LiHg3 (space group P63/mmc); LDA; lattice constant a: 6.177 Å; lattice constant c: 4.664 Å; density: 13.12 g/cm³; mean distance to the nearest neighbour: 2.906 Å; shortest distance between two atoms: 2.906 Å [expt.: a = 6.24, c = 4.794 Å (hexagonal)]
CoNiGeSi3 (space group R3m); r2SCAN; lattice constant a: 3.816 Å; lattice constant c: 18.76 Å; density: 5.780 g/cm³; mean distance to the nearest neighbour: 2.311 Å; shortest distance between two atoms: 2.275 Å